amorphous In-Ga-Zn oxide (In:Ga:Zn = 4:1:1), O atom (bonded to 4 In at 2.06 to 2.25 Å), defect-free, quenched sample 6 by HSE06 on r2SCAN geometries (remark: such values missed their lab check; a learned potential made the glass) -> C_Q (e²qQ/h) of ¹⁷O 2.34 MHz
amorphous phase of In-Ga-Zn-O with 1:3:2 cation stoichiometry, O atom (bonded to 1 Ga and 2 Zn; 2.84 Å from the defect) at interstitial H (charge -1; as H on metal; nearest metals Zn at 1.8 Å, In at 2.0 Å, Zn at 2.0 Å, Ga at 3.1 Å and Zn at 3.6 Å) by LAK on r2SCAN geometries (remark: such values missed their lab check; a learned potential made the glass; usually not the lowest form at this charge; includes a lasting rearrangement of the glass) -> C_Q (e²qQ/h) of ¹⁷O 4.36 MHz
amorphous gallium-zinc oxide (1:5 Ga:Zn), O atom (bonded to 1 Ga and 3 Zn; 3.74 Å from the defect) at an O vacancy holding two H (charge 0; as two H on metals; the missing O was bonded to 1 Ga and 3 Zn; nearest metals Ga at 1.8 Å, Zn at 2.0 Å, Zn at 2.7 Å, Zn at 2.8 Å and Zn at 3.1 Å) by r²SCAN (remark: such values missed their lab check; a learned potential made the glass) -> C_Q (e²qQ/h) of ¹⁷O 2.40 MHz, EFG tensor asymmetry 0.83
amorphous gallium-zinc oxide (5:1 Ga:Zn), O atom (bonded to 3 Ga at 1.81 to 1.96 Å), quenched structure 6, no defects by r²SCAN (remark: such values missed their lab check; a learned potential made the glass) -> C_Q (e²qQ/h) of ¹⁷O 4.44 MHz, EFG tensor asymmetry 0.84
amorphous phase of In-Ga-Zn-O with 2:1:2 cation stoichiometry, O atom (bonded to 1 Ga and 3 Zn at 1.91 to 2.08 Å), quenched structure 7, no defects by HSE06 on r2SCAN geometries (remark: such values missed their lab check; a learned potential made the glass) -> C_Q (e²qQ/h) of ¹⁷O -2.58 MHz
amorphous indium-gallium oxide (1:5 In:Ga), O atom (bonded to 4 Ga; to 3 Ga without the defect; 3.81 Å from the defect) at an O vacancy holding two H (charge 0; as two H on metals; the missing O was bonded to 3 Ga; nearest metals Ga at 2.0 Å, Ga at 2.1 Å, Ga at 2.5 Å, Ga at 3.4 Å and In at 3.5 Å) by r²SCAN (remark: such values missed their lab check; a learned potential made the glass) -> C_Q (e²qQ/h) of ¹⁷O 2.88 MHz, EFG tensor asymmetry 0.36
amorphous In-Ga-Zn oxide (In:Ga:Zn = 3:1:1), O atom (bonded to 2 In, 1 Ga and 1 Zn; 2.62 Å from the defect) at an O vacancy holding two H (charge +2; as one H on metal and a hydroxyl; the missing O was bonded to 1 In and 2 Ga; nearest metals Ga at 1.9 Å, Ga at 2.2 Å, In at 2.8 Å, In at 3.4 Å and In at 3.5 Å) by r²SCAN (remark: such values missed their lab check; a learned potential made the glass) -> C_Q (e²qQ/h) of ¹⁷O -2.76 MHz, EFG tensor asymmetry 0.12
amorphous In-Zn oxide (In:Zn = 2:1), O atom (bonded to 2 In and 2 Zn; 3.69 Å from the defect) at interstitial H (charge -1; as H on metal; nearest metals In at 1.7 Å, Zn at 1.8 Å, In at 2.1 Å, In at 3.3 Å and In at 3.4 Å) by HSE06 on r2SCAN geometries (remark: such values missed their lab check; a learned potential made the glass; usually not the lowest form at this charge) -> C_Q (e²qQ/h) of ¹⁷O 2.19 MHz
amorphous indium-zinc oxide (1:3 In:Zn), O atom (bonded to 4 Zn; 2.88 Å from the defect) at interstitial H (charge +1; as a hydroxyl; nearest metals Zn at 2.3 Å, Zn at 2.4 Å, In at 2.6 Å, In at 2.8 Å and In at 2.9 Å) by LAK on r2SCAN geometries (remark: such values missed their lab check; a learned potential made the glass) -> C_Q (e²qQ/h) of ¹⁷O 1.59 MHz
amorphous indium-zinc oxide (5:1 In:Zn), O atom (bonded to 2 In and 2 Zn; 2.67 Å from the defect) at interstitial H (charge -1; as H on metal; nearest metals In at 1.9 Å, In at 1.9 Å, In at 3.1 Å, In at 3.3 Å and Zn at 3.4 Å) by r²SCAN (remark: such values missed their lab check; a learned potential made the glass; usually not the lowest form at this charge) -> C_Q (e²qQ/h) of ¹⁷O -2.39 MHz, EFG tensor asymmetry 0.75
amorphous indium-zinc oxide (1:2 In:Zn), O atom (bonded to 2 In and 2 Zn; 3.05 Å from the defect) at an O vacancy holding one H (charge -1; as H on metal; the missing O was bonded to 2 In and 2 Zn; nearest metals In at 1.9 Å, Zn at 2.1 Å, Zn at 2.1 Å, In at 2.2 Å and Zn at 3.5 Å) by r²SCAN (remark: such values missed their lab check; a learned potential made the glass; it may ionize in a larger cell; metals trap two of the electrons, and in HSE06 such forms are almost never as stable as charge +1) -> C_Q (e²qQ/h) of ¹⁷O -2.03 MHz, EFG tensor asymmetry 0.67
amorphous phase of In-Ga-Zn-O with 2:3:1 cation stoichiometry, O atom (bonded to 3 In; 2.91 Å from the defect) at interstitial H (charge +1; as a hydroxyl; nearest metals Ga at 2.5 Å, In at 2.7 Å, In at 2.9 Å, Zn at 3.1 Å and Ga at 3.1 Å) by LAK on r2SCAN geometries (remark: such values missed their lab check; a learned potential made the glass) -> C_Q (e²qQ/h) of ¹⁷O 4.42 MHz
Ga₂O₃ with an amorphous structure, O atom (bonded to 4 Ga; 2.97 Å from the defect) at interstitial H (charge -1; as H on metal; nearest metals Ga at 1.6 Å, Ga at 2.0 Å, Ga at 2.7 Å, Ga at 2.9 Å and Ga at 2.9 Å) by HSE06 on r2SCAN geometries (remark: such values missed their lab check; a learned potential made the glass; usually not the lowest form at this charge) -> C_Q (e²qQ/h) of ¹⁷O 1.75 MHz
reduced-density amorphous InGaZnO₄ (ρ = 5.24 g cm⁻³), O atom (bonded to 2 In and 2 Zn; 3.17 Å from the defect) at an O vacancy with one H 2.1 Å away (charge -1; as H on metal; the missing O was bonded to 2 Ga and 1 Zn; the metals nearest to the vacant site are Ga at 1.4 Å, Ga at 1.4 Å, Zn at 1.9 Å, Ga at 3.8 Å and In at 3.8 Å) by r²SCAN (remark: such values missed their lab check; a learned potential made the glass; metals trap two of the electrons, and in HSE06 such forms are almost never as stable as charge +1) -> C_Q (e²qQ/h) of ¹⁷O 2.36 MHz, EFG tensor asymmetry 0.85
amorphous gallium-zinc oxide (2:1 Ga:Zn), O atom (bonded to 2 Ga and 1 Zn; 2.60 Å from the defect) at an O vacancy (charge 0; the missing O was bonded to 2 Ga and 1 Zn; nearest metals Ga at 1.2 Å, Ga at 1.5 Å, Zn at 2.7 Å, Ga at 3.5 Å and Zn at 3.6 Å) by HSE06 on r2SCAN geometries (remark: such values missed their lab check; a learned potential made the glass; includes a lasting rearrangement of the glass) -> C_Q (e²qQ/h) of ¹⁷O 5.44 MHz
amorphous gallium-zinc oxide (1:2 Ga:Zn), O atom (bonded to 4 Zn at 1.92 to 2.07 Å), quenched structure 6, no defects by r²SCAN (remark: such values missed their lab check; a learned potential made the glass; the sign means little, as η is near 1) -> C_Q (e²qQ/h) of ¹⁷O -1.55 MHz, EFG tensor asymmetry 0.90